Computed values

Calculations on an N atom (bonded to 2 C and Zr; accepting an H bond from O) of intact adsorbed ZrCp(NMe2)3 on OH-terminated amorphous InGaZnO<sub>4</sub> (6.9 OH nm⁻²) (adsorbed at a surface density of 0.86 × 10¹⁴ per cm²) with r2SCAN+rVV10 (remark: one small patch, and a learned potential made the glass; the surface is metastable, as it has a lower form; at best metastable, as a reacted form is lower) yield a N–C bond length of 1.46 Å, a N–Zr bond length of 2.14 Å, a r(H···A) as hydrogen-bond acceptor from O–H of 2.10 Å and a height z (z = 0 at the top heavy atom of the adsorbate-free surface) of 0.2 Å.
With PBEsol ΔSCF on r2SCAN+rVV10 geometries, we obtain for a surface Hf atom (bonded to 3 O and 4 F, and to I of the adsorbate; 1.9 Å below the adsorbate-free surface's top heavy atom) beside reacted HfI4 (split into HfI3 (on F) and I (on Hf)) on fluorinated m-HfO<sub>2</sub>(-111) at a coverage of 18.3 F atoms nm⁻² (adsorbed at a surface density of 0.76 × 10¹⁴ per cm²) (remark: its lab check passed, but had no case like this; the surface is metastable, as it has a lower form; its calibration, in a metal, may not carry over; other products may be lower; less sure, as electrons probably drifted into a level that the hole pulls down; less sure for a transition metal in a compound) a Hf 4f7/2 core-level binding energy (CLBE, from the surface's pre-adsorption vacuum level, aligned to one measured peak) of 23.69 eV.
Calculations on an O atom (bonded to 2 In and 1 Ga; 3.00 Å from the defect) at an O vacancy holding one H (charge -1; as H on metal; the missing O was bonded to 2 In, 1 Ga and 1 Zn; nearest metals Ga at 2.1 Å, In at 2.1 Å, Zn at 2.4 Å, In at 2.5 Å and In at 3.6 Å) in amorphous phase of In-Ga-Zn-O with 3:2:1 cation stoichiometry with LAK on r2SCAN geometries (remark: such values missed their lab check; a learned potential made the glass; metals trap two of the electrons, and in HSE06 such forms are almost never as stable as charge +1; includes a lasting rearrangement of the glass) yield a nuclear quadrupole coupling constant C_Q of ¹⁷O of 4.67 MHz.
Calculations on missing oxygen atom in amorphous In-Ga-Zn oxide with In, Ga and Zn in the atomic ratio 2:1:3 (mean over sites, Fermi level at the conduction band minimum, against ½O<sub>2</sub>) with r2SCAN meta-GGA (remark: a learned potential made the glass; not checked against measurements; some of its traps are shallow in r2SCAN, and may ionise in a larger cell) yield an E<sub>f</sub> (q = 0) of 3.63 eV.
Calculations on an erbium atom occupying a silicon lattice site (Er<sub>Si</sub>) in GeSi<sub>3</sub> (space group P-4m2) (chemically ordered alloy, 2g lattice site, coordination shell of 2 Si and 2 Ge with mean radius 2.38 Å) with HSE06 hybrid DFT (remark: a charge may not be stable; unreliable, as a larger cell changes the relaxation energy greatly; this method missed its lab check on levels) yield a reorganisation energy λ for electron capture by a centre of charge 0 of 0.64 eV and a mean phonon energy of the q → q − 1 electron-capture transition with q = 0 of 13 meV.
With r2SCAN+rVV10, we obtain for the reaction GeH4(g) → GeH3* + H* (dissociative adsorption) at the two atoms of one dimer (bare Si and bare Si) on clean (2×1)-reconstructed Si<sub>0.25</sub>Ge<sub>0.75</sub>(001) under −3.0% epitaxial strain, matched to Si (in-plane supercell area 2.36 nm²) (remark: not checked against measurements; one random arrangement of the alloy) an E<sub>ads</sub> before reaction (negative = bound) of -0.42 eV and a ΔE<sub>rxn</sub> from the separated reactants to the product, at the most favourable site found of -2.32 eV.
With HSE06-D3(BJ)//r2SCAN+rVV10, we obtain for the reaction Ru(PhEt)(Et-chd) → Ru(PhEt)* + Et-chd (Ru(PhEt)(Et-chd) = (1-ethyl-1,4-cyclohexadiene)(ethylbenzene)ruthenium) at a full inhibitor layer of (dimethylamino)trimethylsilane (bound by SiMe3(NMe2) + H* → SiC3H9* + C2H7N; 2.8 per nm²) on amorphous SiO<sub>2</sub> surface with an OH density of 4.1 nm⁻² (in-plane cell area 1.45 nm²) (remark: not checked against measurements; a higher saddle may lie on the way; from a constrained structure, not a true saddle; one patch of a glass that a learned potential made; the constraint may raise the top; the slab has a lower form; the top is only rough) a TS energy relative to separated reactants of 3.33 eV and a ΔE‡ shift of the TS level by the inhibitor (inhibited − uninhibited, best site on each) of 2.97 eV.
With r2SCAN-D4//ωB97X-D3(BJ), we obtain for gaseous MoCl3Br (name: bromotrichloromolybdenum) (remark: the singlet is spin-contaminated, so the true gap is probably about twice this) a singlet–triplet splitting ΔE<sub>ST</sub> (singlet minus triplet, no ZPE) of 0.41 eV.